beta-Ga2O3 (C2/m), Zn on Ga's site next to interstitial H, charge +1, spin 1/2, on the Ga site with 4 O at a mean 1.84 Å, about C1 symmetry, nucleus: Ga with 4 O at 1.81 to 1.86 Å, 3.3 Å from the atom with the most spin / DD-PBE0 on HSE06 geometries / ⁶⁹Ga quadrupolar coupling constant C_Q: -25.4 MHz / local spin population from Voronoi analysis: -0.002 electrons
wurtzite gallium(III) nitride, pair made of a Sc dopant on a Ga site and an interstitial F atom, charge 0, spin 1/2, about Cs symmetry, nucleus: Ga with 4 N at 1.95 to 1.96 Å, 2.7 Å from the atom with the most spin / HSE06 (remark: this charge is never the stable one) / ⁶⁹Ga quadrupolar coupling constant C_Q: 4.30 MHz / nuclear quadrupole coupling asymmetry η: 0.80 / local spin population from Voronoi analysis: -0.001 electrons / N_s↑ − N_s↓ in the atom's PAW sphere: -0.002 electrons / p-orbital spin population in the atom's PAW sphere: -0.004 electrons / N_d↑ − N_d↓ in the atom's PAW sphere: 0.002 electrons